Computed values

Crystal  Space group  Case  Method  Remark  Result
biaxially strained H-covered Si(001)-(2×1), ε = −1.5%  -  reaction H* + H* → H2(g) (recombinative desorption; both atoms leave one Si atom) with both atoms from the first of two neighbouring top atoms that aren't dimerised (SiH-H and SiH-H), 2.29 nm² cell  HSE06-D3(BJ)//r2SCAN+rVV10  r2SCAN+rVV10 missed its lab check on barriers; a higher saddle may lie on the way  ΔE‡ 1.83 eV; E$_a$,rev (from adsorbed products) 0.00 eV
sapphire (Al$_2$O$_3$)  -  nearest-neighbor Zr$_{Al}$–Si$_{Al}$ pair, charge +1, spin 1/2, about C1 symmetry, nucleus: Zr with 6 O at 1.99 to 2.19 Å, part of the defect and with the most spin  r2SCAN on HSE06 geometries  hardly checked against measurements for such a metal; this charge is never the stable one; much of the isotropic part may be the PAW potential's error; the isotropic part is numerically unsure by about 3 MHz; the orbital term is left out, and may be large; the isotropic part lacks core polarization; in a test radical the isotropic part was over 25% off the all-electron value  isotropic ⁹¹Zr HFCC 145 MHz
O vacancy near the interface of HfO2/SiO2 on Si(001) (model 2)  -  3.1 Å into the amorphous HfO2 from interface 3, the second interface of SiO2 with HfO2, at a site bonded to 3 Hf  DFT (r2SCAN)  one site in one model; shallow levels aren't counted; a nearby site is lower; a lower state of another sort isn't counted; includes a wider rearrangement of the stack; a lower structure may be missing  ground-state charge state in the p-type limit (E$_F$ at the Si VBM) 2 e; q at E$_F$ = E$_{CBM}$ of Si 1 e
gaseous Zr(OtBu)  -  name: (tert-butoxo)zirconium  G0W0@ωB97X-D3(BJ)//ωB97X-D3(BJ)  not checked against measurements  ionisation energy of occupied level 13, counted from the highest, degenerate levels grouped 24.9 eV; ionisation energy of occupied level 14, counted from the highest, degenerate levels grouped 30.0 eV; ionisation energy of occupied level 15, counted from the highest, degenerate levels grouped 36.3 eV; ionisation energy of occupied level 16, counted from the highest, degenerate levels grouped 37.6 eV
Zn-doped GaAlAs$_2$ (P-4m2, 1.4×10²¹ cm⁻³, 12.5% of Al sites substituted)  -  ordered alloy, periodic array of neutral dopants, at the undoped r2SCAN lattice, no spin-orbit coupling  TASK on r2SCAN geometries  not checked against measurements  E$_V$ − E$_F$ (undoped host with the same number of holes in jellium) 0.294 eV
initially bare 4H-SiC(11-20), after adsorbing 14.9 O per nm²  -  removal of one surface atom as Si(g), 1.07 nm² cell  HSE06//r2SCAN+rVV10  not checked against measurements; a lower structure may exist; a rebuilt layer, which a real surface needn't reach; an upper bound  ΔE$_{removal}$ at the most favorable site found, with any ligands drawn from the surface 7.08 eV
monolayer AlSe (GaSe type) on monolayer HfSe$_2$, antiparallel-stacked, AbC AccA  -  sites lettered from the bottom, anions in capitals, strained to a common lattice  optB86b-vdW  not checked against measurements; sensitive to the choice of valence shells  vdW gap d$_{vdW}$ (atomic plane to atomic plane) 3.156 Å
near-interfacial V_O in an amorphous ZrO$_2$/Al$_2$O$_3$ bilayer, both layers amorphous  -  0.9 Å into the amorphous Al2O3 from interface 1  DFT (r2SCAN)  one site in one model; a metastable level in HSE06; includes a wider rearrangement of the stack; a lower structure may be missing; the same calculation in HSE06 missed its lab check  E(+2/+1) − E$_V$, with E$_V$ of amorphous ZrO$_2$ 3.56 eV
zinc-blende InP  -  C$_{In}$ center, charge -1, C relaxed off the site  PBEsol (partly with r2SCAN force constants) + T-matrix  not checked against measurements; the defect's scattering is probably a little low; a charged defect's resonance can depend on the cell's size; rough, as its electronic state depends on the k-points; the force constants are rough  lowest phonon scattering resonance frequency (sharp or broad) from phase-shift analysis 2.8 THz
reaction Co(iPr-amd)2* → Co(CH3CH(CH3)NC(CH2)NCH(CH3)CH3)(iPr-amd)* + H* on Si-terminated CoSi2(111) precovered with 6.1 Co per nm²  -  1.49 nm² cell, iPr-amd: N,N'-diisopropylacetamidinate  rev-vdW-DF2  this method missed its lab check on clean surfaces' barriers; the program warned about an electronic state; the clean surface was searched harder than the layer; it binds differently on the clean surface  difference in gas-referenced transition-state energy between the covered and clean surfaces (covered − clean) -1.20 eV
clean GaAs (110)  -  reaction Si2H6(g) → SiH3* + SiH3* (dissociative adsorption; SiH3 goes to the Ga atom and SiH3 to the As atom) at two bonded surface atoms (bare Ga and bare As), 1.35 nm² cell  transition-state theory on ωB97M-V//r2SCAN+rVV10  r2SCAN+rVV10 missed its lab check on barriers  base-10 logarithm of the per-site rate (s⁻¹, per free site) of barrier crossing from the gas at 1 Torr and 400 °C -5.3; base-10 logarithm of the per-site rate (s⁻¹, per free site) of barrier crossing from the gas at 1 Torr and 550 °C -4.0; base-10 logarithm of the per-site rate (s⁻¹, per free site) of barrier crossing from the gas at 1 Torr and 700 °C -3.0; lg(k/s⁻¹), adsorbed state → TS, at 400 °C 1.8; lg(k/s⁻¹), adsorbed state → TS, at 550 °C 3.6; lg(k/s⁻¹), adsorbed state → TS, at 700 °C 4.9
monoclinic HfO2  P21/c  Y on Hf's site next to interstitial H, net spin 1 μB at charge -1 and 0 μB at charge -2, in a metastable form at charge -1  DD-r2SCAN + one-dimensional multiphonon theory with HSE06 coupling  one charge is never the lowest (negative U); the pair isn't bound at some charges; the host also self-traps holes; other routes probably dominate; depends on where the coupling is taken; such values missed their lab check badly, and real capture can be far faster  direct nonradiative multiphonon hole capture cross section at room temperature, initial charge state -2 1.6e-18 cm²
N2H4 adsorbed on fluorinated anatase TiO2(101), with 5.2 terminal F and 5.2 bridging F per nm²  -  coverage 0.86 per nm², intact  r2SCAN+rVV10  -  length of the shortest adsorbate-to-surface N-Ti bond 2.23 Å; shortest N-H···F hydrogen bond length, from adsorbate H to acceptor F 2.08 Å; largest Δd(N-H) on adsorption 0.009 Å; largest N-N bond length change upon adsorption -0.003 Å
amorphous Al3O3N  -  reaction Al-O + H2 → Al-H + H-O of one molecule with one Al-O bond, at one 1.76 Å bond picked as typical, with the attacked Al bonded to 2 O and 2 N, and the leaving O to 3 Al at angles of 93° and 137° to the bond  rev-vdW-DF2 on r2SCAN+rVV10 geometries  barely checked against measurements; a learned potential made the glass; other bonds change too; probably about 0.2 eV too low, to judge by coupled cluster on molecules; the search is unsure in glasses with a metal; the attacked bond doesn't fully break  saddle-point energy (isolated molecule + pristine glass taken as zero) 2.37 eV; transition-state energy above the molecule's lowest state beside the bond 1.72 eV
amorphous In-Ga-Zn oxide (In:Ga:Zn = 3:1:2)  -  In atom (bonded to 6 O; 3.93 Å from the defect) (the higher in coupling of 2 such) at an O vacancy with one H 2.8 Å away (charge -1; as H on metal; the missing O was bonded to 2 In, 1 Ga and 1 Zn; the metals nearest to the vacant site are In at 1.5 Å, In at 2.1 Å, Zn at 2.2 Å, Ga at 2.2 Å and Ga at 3.4 Å)  HSE06 on r2SCAN geometries  such values missed their lab check, which had only other elements; a learned potential made the glass; metals trap two of the electrons, and in HSE06 such forms are almost never as stable as charge +1  C_Q (e²qQ/h) of ¹¹⁵In 411 MHz
monoclinic InGaZnO$_4$  P2/m, No. 10  nearest-neighbor Sn$_{Ga}$–N$_{O}$ pair, with its cations ordered, on the O site with 2 Ga + 2 Zn neighbours at a mean 2.03 Å, net spin 1 μB at charge +1 and 0 μB at charge 0, in a metastable form at charge 0  hybrid DFT (HSE06)  such values missed their lab check  relaxation energy in charge state +1, from the equilibrium geometry of charge state 0 0.96 eV; Huang–Rhys factor S for relaxation in charge state +1 from the geometry of charge state 0 32; effective phonon energy at charge +1, +1/0 configuration coordinate 24 meV; relaxation energy in charge state 0, from the equilibrium geometry of charge state +1 1.15 eV; Huang–Rhys factor S for relaxation in charge state 0 from the geometry of charge state +1 34; effective phonon energy at charge 0, +1/0 configuration coordinate 29 meV
amorphous In-Ga-Zn oxide (In:Ga:Zn = 1:2:1)  -  O atom (bonded to 1 In and 2 Ga; 3.34 Å from the defect) at an O vacancy (charge +2; the missing O was bonded to 1 In, 1 Ga and 1 Zn; nearest metals Zn at 2.5 Å, In at 2.8 Å, Ga at 2.9 Å, Ga at 3.2 Å and Zn at 3.3 Å)  DFT (r2SCAN)  not checked against measurements; a learned potential made the glass; without the cell's charged background, about 0.2 eV higher per unit of positive charge; with the core hole its sign may differ  O 1s binding energy shift in the initial-state approximation, relative to the O mean in the pristine film 0.39 eV; initial-state chemical shift of the O 1s XPS binding energy from the same atom's defect-free value 0.19 eV
HfZrO$_4$  Pc, No. 7  nearest-neighbor Ta$_{Hf}$–Mg$_{Hf}$ pair, polar orthorhombic phase, Hf and Zr in alternate (001) planes, charge -1  DFT (r2SCAN)  such values missed their lab check, which had only other elements  initial-state Zr 3d core-level binding energy shift relative to the pristine crystal for an atom 3.3 Å from the defect center -0.32 eV; initial-state Hf 4f core-level binding energy shift relative to the pristine crystal for an atom 5.4 Å from the defect center -0.32 eV
bare tetragonal SrTiO3(001), SrO-ended  -  ordered monolayer of the phosphonic acid C6H7O3P (R-PO(OH)2 → RPO3H* + H*, R = phenyl, H* on a surface anion), 3.3 molecules per nm², 1 per cell  r2SCAN+rVV10 on rev-vdW-DF2 geometries  this kind of calculation missed its lab check; such changes were mostly too negative; protons moved, so the layer isn't quite the equation's product  work function shift relative to the uncoated surface, from the vacuum potential step in the absence of band bending 2.63 eV
SiH2 adsorbed on Ru/Si-terminated CsCl-type RuSi(110) precovered with 14.4 Si per nm²  -  0.97 nm² cell  r2SCAN+rVV10//rev-vdW-DF2  the same calculation in rev-vdW-DF2 missed its lab check on clean surfaces; the surface itself rearranges  ΔE$_f$ [SiH$_4$(g)/H$_2$(g) reference] -0.32 eV; change in adsorption energy relative to the clean surface (positive = weaker binding) 0.50 eV
clean β-Si$_3$N$_4$(0001) surface  -  C atom (bonded to 3 H and N; one of 6 alike) of intact adsorbed HfCp(NMe2)3, coverage 0.67 per nm²  r2SCAN ΔSCF on r2SCAN+rVV10 geometries  its lab check passed, but had no case like this; the surface is metastable, as it has a lower form; partly dissociated, with a bond stretched by over 18%; at best metastable, as a reacted form is lower  binding energy E$_b$ of the carbon 1s level with respect to the vacuum level of the surface without adsorbates (calibrated to one measured line) 291.15 eV
bare Cu(111) slab  -  surface Cu atom (bonded to 9 Cu, and to Mo of the adsorbate; level with the adsorbate-free surface's top heavy atom) beside the adsorbed product of the step MoCl4* → MoCl3* + Cl* (earlier: MoCl5 dissociates at its bond to Cl), coverage 1.14 per nm²  RPBE ΔSCF on r2SCAN+rVV10 geometries  its lab check passed, but had no case like this; the product may have lower forms  Cu 2p3/2 BE (vs. E$_F$, one-point calibration to experiment) 932.63 eV; copper 2p3/2 core-electron binding energy shift (ΔCEBE) from the same level in the substrate -0.18 eV
MoS2  -  recoiling Mo atom, 2H polytype, bonded to 6 S, 150-atom cell at 0 K, at r2SCAN+rVV10's lattice, kicked about 3° off the line of one of its bonds, away from that neighbour, 42° from pointing at a bonded neighbour, 47° from the c axis, on a line that passes 1.3 Å from the S atom 3.8 Å ahead  r2SCAN molecular dynamics  not checked against measurements  minimum recoil energy to leave any persistent lattice defect 26.0 eV; displacement threshold energy E$_d$ for creating a Frenkel pair of any atom 26.0 eV
the aqueous cleavage of the Hf-N bond of Hf(OH)3-NHHf(OH)3 (a cluster model of the oxidised surface of a nitride of Hf) by H3PO4  -  3 further explicit waters, etchant at 1 mol/L, a path on which the metal first binds the new group  PBE0-D3(BJ)/SMD//B3LYP-D4  this method missed its lab check; no saddle was found, so a constrained structure stands in for it; includes the metal's uptake of water; the metal may hold too few waters; forms with a further bridge, which can be much lower, were left out  G(TS3, Hf-N breaking) − ΣG(isolated reactants) at 25 °C -150.0 kJ/mol